Task: estimate the r2SCAN meta-GGA result for an O atom (neighbours Ga at 1.84 Å (which has 4 O), In at 2.12 Å (3 O), Zn at 2.13 Å (4 O), In at 2.21 Å (6 O); 3.18 Å from the defect) at an O vacancy holding one H (charge -1; as H on metal; the missing O was bonded to 3 In; nearest metals In at 1.7 Å, In at 1.7 Å, In at 2.2 Å, Zn at 3.1 Å and Zn at 3.3 Å) in InGaZnO$_4$ (amorphous, low density, 4.75 g/cm³) (remark: not checked against measurements; a learned potential made the glass; it may ionize in a larger cell; metals trap two of the electrons, and in HSE06 such forms are almost never as stable as charge +1; without the cell's charged background, about 0.2 eV higher per unit of positive charge; with the core hole its sign may differ).
Answer: initial-state O 1s binding-energy shift (relative to its element's mean in the defect-free film) -0.35 eV and initial-state O 1s binding-energy shift (relative to the same atom without the defect) -0.58 eV

Task: estimate the r2SCAN meta-GGA result for an O atom (bonded to 2 In and 2 Ga; to 1 In and 2 Ga without the defect; 3.37 Å from the defect) at an O vacancy (charge +2; the missing O was bonded to 1 In and 2 Ga; nearest metals Ga at 1.9 Å, In at 2.0 Å, Ga at 2.2 Å, In at 2.9 Å and Ga at 3.6 Å) in amorphous oxide with a metal composition of In:Ga:Zn = 2:3:1 (remark: not checked against measurements; a learned potential made the glass; includes a lasting rearrangement of the glass; without the cell's charged background, about 0.2 eV higher per unit of positive charge; with the core hole its sign may differ).
Answer: initial-state O 1s binding-energy shift (relative to its element's mean in the defect-free film) 0.18 eV and initial-state O 1s binding-energy shift (relative to the same atom without the defect) 0.11 eV

Q: What does r2SCAN meta-GGA give for an O atom (bonded to 1 In, 1 Ga and 2 Zn; 2.61 Å from the defect) at interstitial H (charge -1; as H on metal; nearest metals Zn at 1.6 Å, Zn at 1.8 Å, Zn at 2.6 Å, Ga at 2.9 Å and Ga at 3.4 Å) in amorphous In-Ga-Zn oxide (In:Ga:Zn = 1:3:6) (remark: not checked against measurements; a learned potential made the glass; usually not the lowest form at this charge; includes a lasting rearrangement of the glass; without the cell's charged background, about 0.2 eV higher per unit of positive charge; with the core hole its sign may differ)?
A: The initial-state O 1s binding-energy shift (relative to its element's mean in the defect-free film) is -0.04 eV and the initial-state O 1s binding-energy shift (relative to the same atom without the defect) is -0.19 eV.

Task: estimate the r2SCAN meta-GGA result for an O atom (bonded to 2 Ga; to 3 Ga without the defect; 3.72 Å from the defect) at an O vacancy (charge +2; the missing O was bonded to 3 Ga; nearest metals Ga at 2.0 Å, Ga at 2.2 Å, Ga at 2.2 Å, Ga at 3.1 Å and Ga at 3.6 Å) in non-crystalline Ga-Zn oxide of metal composition Ga:Zn = 5:1 (remark: not checked against measurements; a learned potential made the glass; without the cell's charged background, about 0.2 eV higher per unit of positive charge; with the core hole its sign may differ).
Answer: initial-state O 1s binding-energy shift (relative to its element's mean in the defect-free film) -0.63 eV and initial-state O 1s binding-energy shift (relative to the same atom without the defect) -0.58 eV

Task: estimate the r2SCAN meta-GGA result for an O atom (bonded to 1 In, 1 Ga and 2 Zn; 2.90 Å from the defect) at an O vacancy holding one H (charge -1; as H on metal; the missing O was bonded to 1 In and 2 Zn; nearest metals Zn at 1.8 Å, Zn at 2.0 Å, In at 2.1 Å, In at 3.3 Å and Ga at 3.4 Å) in amorphous In-Ga-Zn oxide (In:Ga:Zn = 3:1:2) (remark: not checked against measurements; a learned potential made the glass; it may ionize in a larger cell; metals trap two of the electrons, and in HSE06 such forms are almost never as stable as charge +1; without the cell's charged background, about 0.2 eV higher per unit of positive charge; with the core hole its sign may differ).
Answer: initial-state O 1s binding-energy shift (relative to its element's mean in the defect-free film) 0.55 eV and initial-state O 1s binding-energy shift (relative to the same atom without the defect) 0.16 eV

Task: estimate the r2SCAN meta-GGA result for an O atom (bonded to 2 In and 2 Ga; to 1 In and 2 Ga without the defect; 3.93 Å from the defect) at an O vacancy (charge +2; the missing O was bonded to 3 In and 1 Ga; nearest metals In at 2.3 Å, In at 2.3 Å, Ga at 2.5 Å, In at 2.9 Å and Ga at 3.6 Å) in non-crystalline In-Ga oxide of metal composition In:Ga = 1:2 (remark: not checked against measurements; a learned potential made the glass; includes a lasting rearrangement of the glass; without the cell's charged background, about 0.2 eV higher per unit of positive charge; with the core hole its sign may differ).
Answer: initial-state O 1s binding-energy shift (relative to its element's mean in the defect-free film) 0.39 eV and initial-state O 1s binding-energy shift (relative to the same atom without the defect) 0.30 eV

Q: What does r2SCAN meta-GGA give for an O atom (bonded to 1 In and 2 Ga; 3.67 Å from the defect) at interstitial H (charge -1; as a hydroxyl; nearest metals Ga at 2.5 Å, Ga at 2.5 Å, Ga at 2.6 Å, Ga at 2.6 Å and Ga at 3.0 Å) in non-crystalline In-Ga oxide of metal composition In:Ga = 1:5 (remark: not checked against measurements; a learned potential made the glass; metals trap two of the electrons, and in HSE06 such forms are almost never as stable as charge +1; without the cell's charged background, about 0.2 eV higher per unit of positive charge; with the core hole its sign may differ)?
A: The initial-state O 1s binding-energy shift (relative to its element's mean in the defect-free film) is -0.77 eV and the initial-state O 1s binding-energy shift (relative to the same atom without the defect) is 0.08 eV.

Task: estimate the r2SCAN meta-GGA result for an O atom (bonded to 3 Ga; 2.72 Å from the defect) at interstitial H (charge -1; as a hydroxyl; nearest metals Ga at 2.4 Å, Ga at 2.5 Å, Ga at 2.6 Å, Ga at 3.0 Å and In at 3.1 Å) in amorphous oxide with a metal composition of In:Ga:Zn = 1:4:1 (remark: not checked against measurements; a learned potential made the glass; metals trap two of the electrons, and in HSE06 such forms are almost never as stable as charge +1; without the cell's charged background, about 0.2 eV higher per unit of positive charge; with the core hole its sign may differ).
Answer: initial-state O 1s binding-energy shift (relative to its element's mean in the defect-free film) 0.13 eV and initial-state O 1s binding-energy shift (relative to the same atom without the defect) 0.47 eV